Within GGA-PBE, ZnSiO3 in Ibam (started as C2/c) is found to have a shear modulus (Hill average) of 30.01 GPa, a Young's modulus (Hill average) of 82.82 GPa, an energy relative to the Ibam structure of 0.030 meV/atom, a Poisson's ratio (Hill average) of 0.380 and a longitudinal speed of sound in a polycrystal of 6.885 km/s. MgCd3S2Se2 in P3m1 was studied in LDA, where its volume equals 26 Å³ per atom.